* Pb2SnSe2Te [Imm2]: GGA-PBEsol unit-cell edge length a 4.344 angstrom, unit-cell edge length b 6.180 angstrom, unit-cell edge length c 13.06 angstrom, theoretical density 7.751 g/cm3, average nearest-neighbour interatomic distance 3.022 angstrom, shortest interatomic distance 2.997 angstrom
* Ti$_{2}$Sc$_{2}$O$_{7}$ [C2/m], Pb at the Sc position (PbSc), 16.7% Pb: GGA-PBEsol unit-cell edge length a 6.411 angstrom, unit-cell edge length b 8.941 angstrom, unit-cell edge length c 5.177 angstrom, average nearest-neighbor distance at the 6-coordinate dopant site 2.328 angstrom, volumetric strain based on volume per atom 2.447 %
* HfNI, Te at the I position (TeI) in a sheet, 1 in 8: GGA-PBE unit-cell edge length a 3.694 angstrom, thickness d from the bottommost to the topmost atom 7.058 angstrom, average nearest-neighbor distance at the 12-coordinate dopant site 3.471 angstrom, relative variation of the area per atom -1.205 %
* ordered NiGe$_{0.5}$Si$_{0.5}$ [Pmn2$_{1}$]: GGA-PBE unit-cell edge length a 3.391 angstrom, unit-cell edge length b 5.331 angstrom, unit-cell edge length c 5.741 angstrom, theoretical density 6.979 g/cm3, average nearest-neighbour interatomic distance 2.323 angstrom, shortest interatomic distance 2.279 angstrom
* HfSiO$_{4}$ [F$\bar{4}$3m], B at the Si position (BSi), 1 in 4: GGA-PBE unit-cell edge length a 8.143 angstrom, average nearest-neighbor distance at the 4-coordinate dopant site 1.469 angstrom, volumetric strain based on volume per atom -3.640 %
* ordered Mg$_{0.25}$Zn$_{0.75}$O [Pm]: GGA-PBEsol unit-cell edge length a 5.194 angstrom, unit-cell edge length b 3.255 angstrom, unit-cell edge length c 5.609 angstrom, theoretical density 4.980 g/cm3, average nearest-neighbour interatomic distance 1.971 angstrom, average distance d$_{avg}$ from Mg to the 4 nearest atoms 1.968 angstrom
* NiCoFeMn [Pmm2]: GGA-PBEsol unit-cell edge length a 2.437 angstrom, unit-cell edge length b 3.474 angstrom, unit-cell edge length c 4.886 angstrom, theoretical density 9.169 g/cm3, average nearest-neighbour interatomic distance 2.396 angstrom, shortest interatomic distance 2.383 angstrom
* Na$_{3}$PSe$_{4}$ [P$\bar{4}$2$_{1}$c], Sb at the P position (SbP), 1 in 4: GGA-PBE unit-cell edge length a 7.425 angstrom, unit-cell edge length c 7.490 angstrom, average nearest-neighbor distance at the 4-coordinate dopant site 2.513 angstrom, volumetric strain based on volume per atom 2.185 %
* SnCaRb$_{2}$Cl$_{6}$ [R3]: GGA-PBE unit-cell edge length a 7.780 angstrom, unit-cell edge length c 18.81 angstrom
* rock-salt RbF: GGA-PBEsol unit-cell edge length a 5.610 angstrom, theoretical density 3.931 g/cm3, average nearest-neighbour interatomic distance 2.805 angstrom, average distance d$_{avg}$ from Rb to the 6 nearest atoms 2.805 angstrom; vs experiment: a = 5.651 Å (rock-salt), density = 3.8665 g/cm³ (NaCl structure)
* Ga4AlN3P2 [R3m], Si substituting for N (next to 1 Al and 3 Ga), 16.7% Si: GGA-PBEsol unit-cell edge length a 3.463 angstrom, unit-cell edge length c 44.32 angstrom, average nearest-neighbor distance at the 4-coordinate dopant site 2.413 angstrom, volumetric strain based on volume per atom 6.934 %
* D022 GaMn$_{3}$: GGA-PBEsol unit-cell edge length a 3.726 angstrom, unit-cell edge length c 6.951 angstrom; vs experiment: a = 3.91, c = 7.1 Å (tetragonal)
* Nb2WCN2 [P3m1], O substituting for N (next to 6 Nb), 1 in 8: GGA-PBEsol unit-cell edge length a 2.922 angstrom, unit-cell edge length c 8.578 angstrom, average nearest-neighbor distance at the 6-coordinate dopant site 2.236 angstrom, volumetric strain based on volume per atom 0.110 %
* ordered In$_{0.5}$Al$_{0.5}$P$_{0.5}$As$_{0.5}$ [Pm], Ge at the As position (GeAs) (site 2 of 3), 1 in 6: GGA-PBE unit-cell edge length a 5.815 angstrom, unit-cell edge length b 4.134 angstrom, unit-cell edge length c 12.42 angstrom, average nearest-neighbor distance at the 4-coordinate dopant site 2.557 angstrom, volumetric strain based on volume per atom 0.352 %
* ZrSi$_{2}$O$_{6}$ [C222]: GGA-PBEsol unit-cell edge length a 5.184 angstrom, unit-cell edge length b 9.907 angstrom, unit-cell edge length c 6.004 angstrom, theoretical density 2.621 g/cm3, average nearest-neighbour interatomic distance 1.658 angstrom, average distance d$_{avg}$ from Zr to the 4 nearest atoms 1.946 angstrom
* Ni$_{2}$B [I4/mcm], S at the B position (SB), 12.5% S: GGA-PBEsol unit-cell edge length a 4.962 angstrom, unit-cell edge length c 4.289 angstrom, average nearest-neighbor distance at the 10-coordinate dopant site 2.230 angstrom, volumetric strain based on volume per atom 3.672 %